compound; functional; remark; log10(k1/s⁻¹), forward step, T = 200 °C; log10(k1/s⁻¹), forward step, T = 300 °C; log10(k1/s⁻¹), forward step, T = 400 °C; common logarithm of the rate constant of the back reaction in s⁻¹ per site, at 300 °C and unit coverages
dissociation of adsorbed RuF3 into adsorbed RuF2 and F on Ru(0001); harmonic transition-state theory on rev-vdW-DF2; this method missed its lab check on barriers; 8.9; 9.7; 10.3; 8.8